Computed values

OH-terminated α-cristobalite SiO2(101) with 4.9 OH nm⁻² as single silanols, reaction O-H* + SiMe3(NHSiMe3) + H2O → O-SiMe3* + SiMe3(NH2) + H2O (first ligand exchange), 1.63 nm² cell | HSE06-D3(BJ)//r²SCAN+rVV10 | computed E_LUMO − E_HOMO of the thin slab before the step (surface states counted): 7.75 eV | top of the slab's occupied states referenced to vacuum before the step: -9.20 eV | lowest unoccupied orbital energy of the unreacted slab on the vacuum scale: -1.44 eV | computed electronic gap of the thin slab model with its surface states following the reaction and release of any volatile product: 6.77 eV | post-reaction HOMO level of the slab relative to E_vac (any gaseous by-product removed): -7.98 eV | lowest unoccupied orbital energy of the slab on the vacuum scale after the step, once any gaseous product has left: -1.22 eV